{"compound": "2H-molybdenum disulphide", "space_group": "P63/mmc, hexagonal", "system": "K_Mo center", "method": "DFT-HSE06", "nearest-neighbour K–S distance, charge state 0 [Å]": 2.60, "Δr(K) from the lattice site, q = 0 [Å]": 0.59, "nearest-neighbour K–S distance, charge state -1 [Å]": 2.62, "Δr(K) from the lattice site, q = -1 [Å]": 0.40, "nearest-neighbour K–S distance, charge state -2 [Å]": 2.66, "Δr(K) from the lattice site, q = -2 [Å]": 0.04}